First-principles data

isolated Ru adatom on one Al layer pseudomorphic with Cu(111) by r2SCAN+rVV10 (remark: this method missed its lab check on metal adatoms; the added element's arrangement is assumed; one such structure, met by chance) -> adsorption energy from the free atom, once it has entered or rearranged the surface -8.292 eV